First-principles data

## amorphous Ga2O3, O atom (bonded to 3 Ga; 2.93 Å from the defect) at an O vacancy holding one H (charge +1; as H on metal; the missing O was bonded to 3 Ga; nearest metals Ga at 1.7 Å, Ga at 2.5 Å, Ga at 2.6 Å, Ga at 3.6 Å and Ga at 3.6 Å)
r²SCAN results
remark: such values missed their lab check; a learned potential made the glass; includes a lasting rearrangement of the glass
¹⁷O C_Q: 4.08 MHz
quadrupolar asymmetry parameter ηQ: 0.22

## amorphous In-Zn mixed oxide with a molar In-to-Zn ratio of 1:1, O atom (bonded to 3 In and 1 Zn; 3.49 Å from the defect) (the lower in coupling of 2 such) at an O vacancy (charge 0; the missing O was bonded to 1 In and 3 Zn; nearest metals Zn at 1.5 Å, Zn at 1.7 Å, Zn at 1.7 Å, Zn at 2.7 Å and In at 3.0 Å)
r²SCAN results
remark: such values missed their lab check; a learned potential made the glass; it may ionize in a larger cell; includes a lasting rearrangement of the glass
¹⁷O C_Q: -2.08 MHz
quadrupolar asymmetry parameter ηQ: 0.44

## a-In–Ga–Zn–O with cation ratio In:Ga:Zn = 2:1:1, O atom (bonded to 3 In and 1 Zn; 3.44 Å from the defect) at an O vacancy holding two H (charge +2; as one H on metal and a hydroxyl; the missing O was bonded to 4 In; nearest metals In at 2.0 Å, In at 2.3 Å, In at 2.4 Å, In at 2.7 Å and In at 3.6 Å)
HSE06 on r²SCAN geometries results
remark: such values missed their lab check; a learned potential made the glass
¹⁷O C_Q: -3.95 MHz

## amorphous In2O3, O atom (bonded to 4 In; 3.40 Å from the defect) at interstitial H (charge +1; as a hydroxyl; nearest metals In at 2.6 Å, In at 2.6 Å, In at 2.8 Å, In at 2.8 Å and In at 3.5 Å)
HSE06 on r²SCAN geometries results
remark: such values missed their lab check; a learned potential made the glass
¹⁷O C_Q: -2.36 MHz

## low-density non-crystalline InGaZnO4 (mass density 5.24 g/cm³), O atom (bonded to 3 In and 1 Ga; 2.62 Å from the defect) at an O vacancy holding one H (charge +1; as H on metal; the missing O was bonded to 2 In and 1 Ga; nearest metals Ga at 1.8 Å, In at 2.3 Å, In at 2.4 Å, Ga at 3.3 Å and In at 3.4 Å)
HSE06 on r²SCAN geometries results
remark: such values missed their lab check; a learned potential made the glass
¹⁷O C_Q: -1.80 MHz

## a-In–Ga–Zn–O with cation ratio In:Ga:Zn = 4:2:3, O atom (bonded to 3 In and 1 Zn; 3.91 Å from the defect) at interstitial H (charge -1; as a hydroxyl; nearest metals In at 2.6 Å, In at 2.7 Å, In at 2.8 Å, In at 2.8 Å and Zn at 3.1 Å)
r²SCAN results
remark: such values missed their lab check; a learned potential made the glass; it may ionize in a larger cell; metals trap two of the electrons, and in HSE06 such forms are almost never as stable as charge +1; includes a lasting rearrangement of the glass; the sign means little, as η is near 1
¹⁷O C_Q: 2.37 MHz
quadrupolar asymmetry parameter ηQ: 0.91

## amorphous In-Ga-Zn oxide (In:Ga:Zn = 1:4:1), O atom (bonded to 1 In and 2 Ga; 3.95 Å from the defect) at interstitial H (charge +1; as a hydroxyl; nearest metals Ga at 2.5 Å, Ga at 2.5 Å, Ga at 2.7 Å, Ga at 2.7 Å and Ga at 2.8 Å)
HSE06 on r²SCAN geometries results
remark: such values missed their lab check; a learned potential made the glass
¹⁷O C_Q: 5.61 MHz

## a-In–Ga–Zn–O with cation ratio In:Ga:Zn = 1:1:2, O atom (bonded to 1 In and 2 Ga; 2.69 Å from the defect) at an O vacancy (charge +2; the missing O was bonded to 2 Ga and 1 Zn; nearest metals Ga at 1.7 Å, Zn at 1.9 Å, Ga at 1.9 Å, Zn at 3.3 Å and In at 3.3 Å)
r²SCAN results
remark: such values missed their lab check; a learned potential made the glass; the structure isn't a minimum in HSE06; includes a lasting rearrangement of the glass
¹⁷O C_Q: 6.18 MHz
quadrupolar asymmetry parameter ηQ: 0.28

## amorphous In-Zn mixed oxide with a molar In-to-Zn ratio of 1:2, O atom (bonded to 1 In and 3 Zn; 3.23 Å from the defect) at an O vacancy (charge 0; the missing O was bonded to 2 In and 2 Zn; nearest metals Zn at 1.7 Å, In at 1.8 Å, In at 2.1 Å, Zn at 2.9 Å and Zn at 3.5 Å)
r²SCAN results
remark: such values missed their lab check; a learned potential made the glass; it may ionize in a larger cell
¹⁷O C_Q: 1.58 MHz
quadrupolar asymmetry parameter ηQ: 0.53

## a-In–Ga–Zn–O with cation ratio In:Ga:Zn = 1:2:1, O atom (bonded to 1 Ga and 3 Zn at 1.88 to 2.08 Å), pristine, quenched model 1
r²SCAN with semicore states results
remark: such values missed their lab check; a learned potential made the glass
¹⁷O C_Q: -2.50 MHz

## a-In–Ga–Zn–O with cation ratio In:Ga:Zn = 10:1:1, O atom (bonded to 2 In and 1 Ga at 1.87 to 2.21 Å), pristine, quenched model 4
r²SCAN results
remark: such values missed their lab check; a learned potential made the glass
¹⁷O C_Q: 5.99 MHz
quadrupolar asymmetry parameter ηQ: 0.61

## a-In–Ga–Zn–O with cation ratio In:Ga:Zn = 5:1:3, O atom (bonded to 2 In and 1 Zn at 1.86 to 2.07 Å), pristine, quenched model 4
r²SCAN with semicore states results
remark: such values missed their lab check; a learned potential made the glass
¹⁷O C_Q: 4.00 MHz